Computed values

PBEsol ΔSCF on r2SCAN+rVV10 geometries predicts that a surface Ni atom (bonded to 6 Al and 3 Ni, and to C of the adsorbate; 0.1 Å below the adsorbate-free surface's top heavy atom) beside intact adsorbed HCHO on bare NiAl(110) surface (coverage 1.08 per nm²) (remark: its lab check passed, but had no case like this) has a Ni 2p3/2 core-electron binding energy (CEBE) from E_F on a scale anchored to one measured line of 852.99 eV and a ΔE_B(Ni 2p3/2) relative to the substrate line of 0.12 eV.
PBEsol ΔSCF on r2SCAN+rVV10 geometries predicts that a surface Ni atom (bonded to 4 Si, and to 2 C of the adsorbate; 0.2 Å above the adsorbate-free surface's top heavy atom) beside intact adsorbed aniline on bare, unpassivated NiSi(010) (space group No. 62, Pnma setting, b shortest) (coverage 0.89 per nm²) (remark: its lab check passed, but had no case like this; the thin slab distorts; the surface is metastable, as it has a lower form; its calibration, in a metal, may not carry over) has a Ni 2p3/2 core-electron binding energy (CEBE) from E_F on a scale anchored to one measured line of 853.13 eV.